| Compound | Method | Remark | Result |
|---|---|---|---|
| amorphous Si53B25Sr22 oxynitride with 42% N | r2SCAN+rVV10 | a learned potential made the glass | harmonic specific heat at 500 K 0.806 J/(g K); harmonic specific heat at 600 K 0.858 J/(g K) |
| Ca27Cu9Hf23Zr41 metallic glass | r²SCAN | a learned potential made the glass; the alloy has partly unmixed | harmonic specific heat at 100 K 0.201 J/(g K); harmonic specific heat at 150 K 0.232 J/(g K); harmonic specific heat at 200 K 0.244 J/(g K); harmonic specific heat at 250 K 0.251 J/(g K); harmonic specific heat at 300 K 0.254 J/(g K); harmonic specific heat at 400 K 0.258 J/(g K) |